Computed values

the gas-phase reaction Ni(acac)2 + H2 → NiH(acac) + Hacac, acac: acetylacetonato by transition-state theory on ωB97M-V//PBE0-D3(BJ) (remark: not checked against measurements; the saddle lies below the separated products; unsure, as CCSD(T) disagrees; spin-contaminated; a ground state's spin is unsure; the products need a change of spin; oxidative addition wasn't searched) => log10 of the rate per molecule in s⁻¹ under 100 Pa of the co-reactant (200 °C) -9.7, log10 of the rate per molecule in s⁻¹ under 100 Pa of the co-reactant (300 °C) -7.2, log10 of the rate per molecule in s⁻¹ under 100 Pa of the co-reactant (400 °C) -5.4
amorphous In-Ga-Zn-O (In:Ga:Zn = 3:1:2), In atom (with a share of the trapped electrons; neighbours O at 2.24, 2.24, 2.26, 2.26 and 2.30 Å; nearest metal In at 3.07 Å; 1.87 Å from the defect) at an O vacancy (charge 0; the missing O was bonded to 3 In; nearest metals In at 1.3 Å, In at 1.9 Å, In at 2.6 Å, In at 3.6 Å and Zn at 3.8 Å) by r2SCAN (remark: a learned potential made the glass) => gain of s electrons in the atom's sphere (relative to the same atom without the defect) 0.07
amorphous-phase InGaZnO4, Ga atom (bonded to 5 O; 3.69 Å from the defect) at an O vacancy (charge 0; the missing O was bonded to 3 In and 1 Ga; nearest metals In at 1.5 Å, In at 2.1 Å, Ga at 2.5 Å, In at 2.8 Å and Ga at 3.5 Å) by HSE06 on r2SCAN geometries (remark: such values missed their lab check; a learned potential made the glass) => quadrupole coupling C_Q of ⁷¹Ga -17.1 MHz
*Ru(PF3)2 → *Ru(PF3) + *PF3 on the Al-terminated (100) facet of RuAl by harmonic transition-state theory on RPBE//rev-vdW-DF2 => log10 of the forward rate constant in s⁻¹ (200 °C) -4.8, log10 of the forward rate constant in s⁻¹ (300 °C) -1.5, log10 of the forward rate constant in s⁻¹ (400 °C) 0.9
rutile-structured TiO2 with Ti-site Sn substitution (1 in 8 f.u.), epitaxial (110) film fully strained on an IrO2 substrate, P1 phase, parent rutile axes a ≤ b by r2SCAN+rVV10 (remark: not checked against measurements) => lattice constant a 4.502 Å, lattice constant b 4.502 Å, lattice constant c 3.161 Å, volume per formula unit 32.03 Å³, largest deviation of a cell angle from 90° 0.6 degrees
the reaction cyclo[C(CH2)CHCHCHCH]* → cyclo[C(CH)CHCHCHCH]* + H* on Ru(0001) by rev-vdW-DF2 (remark: not checked against measurements) => reaction energy (each species adsorbed separately) 0.16 eV
surface reaction CH3NHC_ads → CH2NHC_ads + H_ads on single-crystal Ir(111) by harmonic transition-state theory on optB88-vdW//rev-vdW-DF2 (remark: the same calculation in rev-vdW-DF2 missed its lab check on barriers) => log10 of the forward rate constant in s⁻¹ (200 °C) 1.9, log10 of the forward rate constant in s⁻¹ (300 °C) 3.5, log10 of the forward rate constant in s⁻¹ (400 °C) 4.6, log10 of the backward rate constant in s⁻¹ (300 °C, per site at unit coverages) 8.6
vitreous HfO2, reaction Hf-O + H2O → Hf-OH + H-O of one molecule with one Hf-O bond, lowest of all such bonds tested by rev-vdW-DF2 on r2SCAN+rVV10 geometries (remark: the same calculation in r2SCAN+rVV10 missed its lab check on reaction energies; a learned potential made the glass; the search is unsure in glasses with a metal; the attacked bond doesn't fully break) => reaction energy (from the free gas and the empty glass, negative if favourable) -1.09 eV
amorphous In-Ga-Zn oxide (In:Ga:Zn = 1:4:1), 102 O atoms, defect-free, quenched sample 1 by LAK on r2SCAN geometries (remark: such values missed their lab check; a learned potential made the glass) => mean size of the quadrupole coupling C_Q of ¹⁷O (over all) 4.23 MHz, mean size of the quadrupole coupling C_Q of ¹⁷O (over the 79 bonded to 3 metals) 4.69 MHz, mean size of the quadrupole coupling C_Q of ¹⁷O (over the 23 bonded to 4 metals) 2.64 MHz
low quartz (silicon dioxide), fluorine-for-oxygen substitution, charge -1, atom: O with 2 Si at 1.59 to 1.74 Å, 2.4 Å from the defect by r2SCAN ΔSCF (remark: such values missed their lab check) => core-level O 1s binding-energy shift (relative to the perfect crystal) -2.25 eV, initial-state part of the O 1s shift (relative to the perfect crystal) -1.86 eV, final-state (screening) part of the O 1s shift (relative to the perfect crystal) -0.39 eV
Al3Y in P63/mmc, Y vacancy by r2SCAN + transition-state theory with r2SCAN vibrations (remark: this method missed its lab check on diffusion in compounds; a lower path may exist; an unusually large prefactor, for which the harmonic approximation is untested) => log10 of the defect's own diffusion coefficient in cm²/s at 300 °C (along c) -31.5
elementary step *Ni(tmeda)Cl2 + *AlCl2 → *Ni(tmeda)Cl + *AlCl3 on NiAl(110) (Al/Ni-terminated), tmeda: tetramethylethylenediamine by rev-vdW-DF2 (remark: the saddle is only one stage's, and another may be higher; DFT didn't follow the whole path) => Ni-Cl distance in the transition state (breaking bond) 2.27 Å, Cl-Al distance in the transition state (forming bond) 2.58 Å, magnitude of the transition state's imaginary frequency (rigid slab) 43 cm-1, net Bader charge on the adsorbate in the transition state -0.15 e, zero-point correction to the forward barrier 0.01 eV